clean Ru(0001), dimethylbis(methylcyclopentadienyl)hafnium adsorbed on a full inhibitor layer of aniline (bound by aniline → C6H6N* + ½ H2; 1.9 per nm²), less one molecule per cell,, 1.57 nm² cell by transition-state theory on rev-vdW-DF2//r²SCAN+rVV10 (remark: not checked against measurements; with estimated vibrations) -> Arrhenius activation energy of molecular desorption (250 °C) 1.94 eV, log10 of the rate constant of molecular desorption in s⁻¹ (150 °C) -3.4, log10 of the rate constant of molecular desorption in s⁻¹ (250 °C) 1.0, log10 of the rate constant of molecular desorption in s⁻¹ (350 °C) 4.0
dried a-SiO2 with strained, exposed Si sites and 1.4 free OH/nm², tricarbonyl(trimethylenemethane)ruthenium adsorbed on a full inhibitor layer of (dimethylamino)trimethylsilane (bound by SiMe3(NMe2) → SiC3H9* + C2H6N*; 0.7 per nm²), 1.45 nm² cell by transition-state theory on optB88-vdW//r²SCAN+rVV10 (remark: not checked against measurements; one patch of a glass that a learned potential made; the slab has a lower form; with estimated vibrations) -> Arrhenius activation energy of molecular desorption (250 °C) 0.83 eV, log10 of the rate constant of molecular desorption in s⁻¹ (150 °C) 7.7, log10 of the rate constant of molecular desorption in s⁻¹ (250 °C) 9.6, log10 of the rate constant of molecular desorption in s⁻¹ (350 °C) 10.9
clean Cu(111), triethylaluminium adsorbed on a full inhibitor layer of aniline (bound by aniline → C6H6N* + ½ H2; 5.4 per nm²), less one molecule per cell,, 1.48 nm² cell by transition-state theory on r²SCAN+rVV10 (remark: not checked against measurements; with estimated vibrations) -> Arrhenius activation energy of molecular desorption (250 °C) 0.61 eV, log10 of the prefactor of molecular desorption in s⁻¹ (250 °C) 17.5, log10 of the rate constant of molecular desorption in s⁻¹ (150 °C) 10.2, log10 of the rate constant of molecular desorption in s⁻¹ (250 °C) 11.6, log10 of the rate constant of molecular desorption in s⁻¹ (350 °C) 12.6
bare W(110), tetrakis(dimethylamido)hafnium adsorbed on a full inhibitor layer of FC6H4NH2 (bound by FC6H4NH2 → C6H5NF* + ½ H2; 2.7 per nm²), less one molecule per cell,, 1.48 nm² cell by transition-state theory on optB88-vdW//r²SCAN+rVV10 (remark: not checked against measurements; with estimated vibrations) -> Arrhenius activation energy of molecular desorption (250 °C) 1.27 eV, log10 of the rate constant of molecular desorption in s⁻¹ (150 °C) 8.5, log10 of the rate constant of molecular desorption in s⁻¹ (250 °C) 11.4
amorphous HfO2 film surface with an areal OH density of 6.7/nm², HfCl4 adsorbed on a full inhibitor layer of imidazole (bound by imidazole + OH* → C3H3N2* + H2O; 3.3 per nm²), 1.19 nm² cell by transition-state theory on ωB97M-V//r²SCAN+rVV10 (remark: not checked against measurements; one patch of a glass that a learned potential made; with estimated vibrations) -> Arrhenius activation energy of molecular desorption (250 °C) 2.33 eV, log10 of the rate constant of molecular desorption in s⁻¹ (150 °C) -9.2, log10 of the rate constant of molecular desorption in s⁻¹ (250 °C) -3.9, log10 of the rate constant of molecular desorption in s⁻¹ (350 °C) -0.3
amorphous WO3 with 4.1 OH/nm² (model of the native oxide on W), tetrakis(dimethylamido)hafnium adsorbed on a full inhibitor layer of 3-hexyne (bound by hexyne + H* → C6H11*; 2.7 per nm²), 1.46 nm² cell by transition-state theory on r²SCAN+rVV10 (remark: not checked against measurements; a structure isn't fully relaxed; one patch of a glass that a learned potential made; with estimated vibrations) -> Arrhenius activation energy of molecular desorption (250 °C) 0.64 eV, log10 of the prefactor of molecular desorption in s⁻¹ (250 °C) 19.1, log10 of the rate constant of molecular desorption in s⁻¹ (150 °C) 11.5, log10 of the rate constant of molecular desorption in s⁻¹ (250 °C) 13.0
amorphous Al2O3 with 7.2 F per nm², HfCl4 adsorbed on a full inhibitor layer of aniline (bound by aniline → aniline*; 0.9 per nm²), 1.11 nm² cell by transition-state theory on r²SCAN+rVV10 (remark: not checked against measurements; one patch of a glass that a learned potential made; the slab has a lower form; with estimated vibrations) -> Arrhenius activation energy of molecular desorption (250 °C) 1.37 eV, log10 of the prefactor of molecular desorption in s⁻¹ (250 °C) 18.1, log10 of the rate constant of molecular desorption in s⁻¹ (150 °C) 1.7, log10 of the rate constant of molecular desorption in s⁻¹ (250 °C) 4.9, log10 of the rate constant of molecular desorption in s⁻¹ (350 °C) 7.0
clean TiN (100) facet, (ethylcyclopentadienyl)(pyrrolyl)ruthenium adsorbed on a full inhibitor layer of acetic acid (bound by AcOH → C2H3O2* + ½ H2; 5.6 per nm²), less one molecule per cell,, 1.78 nm² cell by transition-state theory on optB88-vdW//r²SCAN+rVV10 (remark: not checked against measurements; its electronic state is in doubt; with estimated vibrations) -> Arrhenius activation energy of molecular desorption (250 °C) 1.52 eV, log10 of the rate constant of molecular desorption in s⁻¹ (150 °C) -0.2, log10 of the rate constant of molecular desorption in s⁻¹ (250 °C) 3.3, log10 of the rate constant of molecular desorption in s⁻¹ (350 °C) 5.6
bare CoSi2(111), ending in a Si-Co-Si trilayer, tricarbonyl(trimethylenemethane)ruthenium adsorbed on a full inhibitor layer of aniline (bound by aniline → C6H6N* + H*; 3.6 per nm²), 1.10 nm² cell by transition-state theory on r²SCAN+rVV10 (remark: not checked against measurements; with estimated vibrations) -> Arrhenius activation energy of molecular desorption (250 °C) 0.52 eV, log10 of the prefactor of molecular desorption in s⁻¹ (250 °C) 17.6, log10 of the rate constant of molecular desorption in s⁻¹ (150 °C) 11.4, log10 of the rate constant of molecular desorption in s⁻¹ (250 °C) 12.6
bare Mo(110), tris(tert-butoxy)(hydroxy)silane adsorbed on a full inhibitor layer of aniline (bound by aniline → C6H6N* + ½ H2; 2.6 per nm²), 1.54 nm² cell by transition-state theory on r²SCAN+rVV10 (remark: not checked against measurements; with estimated vibrations) -> Arrhenius activation energy of molecular desorption (250 °C) 0.89 eV, log10 of the prefactor of molecular desorption in s⁻¹ (250 °C) 19.7, log10 of the rate constant of molecular desorption in s⁻¹ (150 °C) 9.0, log10 of the rate constant of molecular desorption in s⁻¹ (250 °C) 11.1, log10 of the rate constant of molecular desorption in s⁻¹ (350 °C) 12.4
bare cubic TaN(100), distorted, tricarbonyl(2,3-dimethylbutadiene)ruthenium adsorbed, 1.54 nm² cell by transition-state theory on rev-vdW-DF2//r²SCAN+rVV10 (remark: not checked against measurements; a structure isn't fully relaxed; includes a rearrangement of the surface; its electronic state is in doubt; the adsorbed molecule has a nearly broken bond; the ideal slab's distortion is peculiar to this cell) -> Arrhenius activation energy of molecular desorption (250 °C) 2.61 eV, log10 of the rate constant of molecular desorption in s⁻¹ (150 °C) -10.3, log10 of the rate constant of molecular desorption in s⁻¹ (250 °C) -4.3, log10 of the rate constant of molecular desorption in s⁻¹ (350 °C) -0.3, log10 of the rate constant of molecular desorption in s⁻¹ (450 °C) 2.6
Si(110) slab with one H adsorbed on each Si atom of the top layer, MoOCl4 adsorbed, 1.25 nm² cell by transition-state theory on HSE06-D3(BJ)//r²SCAN+rVV10 (remark: not checked against measurements; an electron probably moves on adsorption; its electronic state is in doubt) -> Arrhenius activation energy of molecular desorption (250 °C) 0.61 eV, log10 of the rate constant of molecular desorption in s⁻¹ (150 °C) 9.1, log10 of the rate constant of molecular desorption in s⁻¹ (250 °C) 10.5, log10 of the rate constant of molecular desorption in s⁻¹ (350 °C) 11.5, log10 of the rate constant of molecular desorption in s⁻¹ (450 °C) 12.1